Calculated properties

Calculations on rhombohedral Ge<sub>6</sub>SiC (space group No. 160) with PBEsol yield an average DOS within approximately ±0.2 eV of the Fermi level of 0.085 states/eV per atom.